Computed values

[transition-state theory on ωB97M-V//r2SCAN+rVV10] Si(111), with one H on each top Si atom, etch step (*Si)3SiH + HF(g) → (*Si)2SiHF + *SiH (HF breaking the Si-Si back bond), 1.15 nm² cell (remark: r2SCAN+rVV10 missed its lab check on barriers): log10 of the gas-surface reaction rate per open site in s⁻¹ at 1 Torr and 25 °C, gas phase as the initial state = -28.3, log10 of the gas-surface reaction rate per open site in s⁻¹ at 1 Torr and 250 °C, gas phase as the initial state = -14.8, log10 of the gas-surface reaction rate per open site in s⁻¹ at 1 Torr and 600 °C, gas phase as the initial state = -7.4